bare wurtzite ZnO(10-10), Cl atom (bonded to 2 Zn of the surface; one of 2 alike) of the adsorbed product of the step HfCl3* → HfCl2* + Cl* (earlier: HfCl4 dissociates at its bond to Cl), coverage 0.75 per nm² by r2SCAN+rVV10 (remark: the product may have lower forms) → shortest Cl–Zn_surf bond distance 2.27 Å, d_max(Cl–Zn) to the surface 2.41 Å, z − z(top heavy atom of the adsorbate-free surface) 2.2 Å